Calculated properties

Task: estimate the ωB97M-V//r²SCAN+rVV10 result for AlEt3 adsorbed on β-Si3N4(0001) with 6.0 F and 6.0 NH per nm² (coverage 0.67 per nm², reacted: split into AlC4H10F (with F from the surface, on F) and C2H5 (on Si), 1 Al-C bond opened) (remark: not checked against measurements; counts from the monomer, though the vapour can be largely dimers; other products may be lower).
Answer: reactive chemisorption energy, gas-phase reference (negative = exothermic) -1.35 eV

Q: What does r²SCAN+rVV10 give for XeF2 adsorbed on the clean Ni(111) surface (coverage 1.20 per nm², reacted: split into Xe (unbound) and 2 × F (on Ni), 2 Xe-F bonds opened) (remark: this method missed its lab check)?
A: The reactive chemisorption energy, gas-phase reference (negative = exothermic) is -5.77 eV.

Task: estimate the vdW-DF2 result for AlMeCl2 adsorbed on bare NiSi(010), in the setting Pnma, whose b is the shortest axis (coverage 0.89 per nm², reacted: split into AlCl2 (on Ni and Si) and CH3 (on Si), 1 Al-C bond opened) (remark: not checked against measurements; the thin slab distorts; counts from the monomer, though the vapour can be largely dimers; the surface is metastable, as it has a lower form; other products may be lower).
Answer: reactive chemisorption energy, gas-phase reference (negative = exothermic) -1.47 eV

Q: What does RPBE-D3//r²SCAN+rVV10 give for AlMe2Cl adsorbed on bare bixbyite In2O3(111) (coverage 0.56 per nm², reacted: split into AlCH3Cl (on O) and CH3 (on O), 1 Al-C bond opened) (remark: not checked against measurements; electrons probably enter the slab's conduction band, so it's sensitive to the cell and method; counts from the monomer, though the vapour can be largely dimers; other products may be lower)?
A: The reactive chemisorption energy, gas-phase reference (negative = exothermic) is -2.69 eV.